Crystal, Case, Functional, Remark, Result
"methylated a-SiO2 representing SiOCH, with surface densities of 2.8 nm⁻² for Si-CH3 and 1.4 nm⁻² for OH", "reaction OH* + aniline → NHPh* + H2O, slab cell with a surface area of 1.45 nm²", HSE06-D3(BJ)//r²SCAN+rVV10, r2SCAN+rVV10 missed its lab check on barriers; one patch of a glass that a learned potential made; the slab may have a lower form, barrier height measured from the adsorbed state 1.82 eV; TS energy relative to separated reactants 0.77 eV
"Si(100)-p(2×2) (bare surface, buckled dimers)", "reaction PH2(tBu) → PH2* + tBu* (PH2(tBu) = (tert-butyl)phosphine), slab cell with a surface area of 1.18 nm²", optB88-vdW//r²SCAN+rVV10, r2SCAN+rVV10 missed its lab check on barriers; a higher saddle may lie on the way; a lower path may exist, barrier height measured from the adsorbed state 1.45 eV; TS energy relative to separated reactants -0.24 eV
hydrogen-passivated Si0.5Ge0.5(100)-(2×1) surface with a single H on every dimer atom, "reaction Ge-H* + Si2H6 → Ge-SiH2(SiH3)* + H2, slab cell with a surface area of 1.22 nm²", optB88-vdW//r²SCAN+rVV10, r2SCAN+rVV10 missed its lab check on barriers; one random arrangement of the alloy, barrier height measured from the adsorbed state 1.83 eV; TS energy relative to separated reactants 1.37 eV
bare Ge(100) with asymmetric dimers in a p(2×2) arrangement, "reaction MoO2Cl* → MoO2* + Cl* (further dissociation; following MoO2Cl2 → MoO2Cl* + Cl*; the grafted Mo is bonded to three Ge of the surface), lateral cell area of 1.28 nm²", RPBE//r²SCAN+rVV10, not checked against measurements; a lower path may exist, "activation energy 1.51 eV; reverse barrier height E_b,rev 0.73 eV"
amorphous Si3N4 with surface densities of 4.3 NH2 and 4.3 NH per nm², "reaction CF3C2H4SH → C3H4F3S* + H* (by S-H scission, opening one of the surface's Si-N bonds), slab cell with a surface area of 1.16 nm²", ωB97M-V//r²SCAN+rVV10, r2SCAN+rVV10 missed its lab check on barriers; its edge-sharing tetrahedra may be unusually reactive; one patch of a glass that a learned potential made; the slab has a lower form, barrier height measured from the adsorbed state 0.82 eV; TS energy relative to separated reactants 0.05 eV
amorphous HfO2 with 6.7 OH per nm², "reaction Hf(MeCp)2Me2 → Hf(MeCp)2Me* + Me* (Hf(MeCp)2Me2 = dimethylbis(methylcyclopentadienyl)hafnium), 1.19 nm² cell", r²SCAN+rVV10, this method missed its lab check on barriers; a lower path may exist; crowded by its periodic images; one patch of a glass that a learned potential made; other bonds change too, barrier height measured from the adsorbed state 1.46 eV
clean Co(0001), "reaction MoCp2H2 → MoH(C5H5)2* + H* (MoCp2H2 = bis(cyclopentadienyl)dihydridomolybdenum), slab cell with a surface area of 0.84 nm²", RPBE//r²SCAN+rVV10, r2SCAN+rVV10 missed its lab check on barriers; crowded by its periodic images; the adsorbed molecule has a nearly broken bond, barrier height measured from the adsorbed state 0.39 eV